{"compound": "AuInSb2", "space_group": "P4/mmm", "method": "HSE", "near-Fermi-level density of states (DOS, window half-width ≈ 0.2 eV) [states/eV per atom]": 0.395}
{"compound": "tetragonal Al6AuCa", "space_group": "No. 123", "method": "HSE", "near-Fermi-level density of states (DOS, window half-width ≈ 0.2 eV) [states/eV per atom]": 0.160}
{"compound": "tetragonal BaSr3Zn2", "space_group": "No. 99", "system": "[001] axis strained by +2%, remaining dimensions unchanged", "method": "v2-sregTM", "near-Fermi-level density of states (DOS, window half-width ≈ 0.2 eV) [states/eV per atom]": 0.886}
{"compound": "rhombohedral ZnSiAs2 (zinc silicon arsenide)", "space_group": "No. 160", "system": "biaxially strained by +2% in the (11-20) plane", "method": "GGA-PBEsol", "near-Fermi-level density of states (DOS, window half-width ≈ 0.2 eV) [states/eV per atom]": 0.158, "⟨v_F⟩ [10⁵ m/s]": 4.476, "E_strain [meV atom⁻¹]": 6.132, "mean in-plane stress σ_∥ (positive = tensile) [GPa]": 2.207}